Crystal & System & Theory & Remark & In 3d binding energy relative to the average for indium in the defect-free film [eV] \\
\hline
In-Ga-O in the amorphous phase (In:Ga at. ratio 1:1) & In atom (with a share of the trapped electrons; neighbours O at 2.11, 2.16, 2.24, 2.25 and 2.28 Å; nearest metal In at 2.91 Å; 2.39 Å from the defect) at an O vacancy holding one H (charge -1; as H on metal; the missing O was bonded to 3 In and 1 Ga; nearest metals In at 2.0 Å, Ga at 2.1 Å, In at 2.2 Å, In at 2.4 Å and Ga at 3.2 Å) & HSE06 ΔSCF on r2SCAN geometries & not checked against measurements; a learned potential made the glass; it may ionize in a larger cell; metals trap two of the electrons, and in HSE06 such forms are almost never as stable as charge +1; without the cell's charged background, about 0.2 eV higher per unit of positive charge & -0.67 \\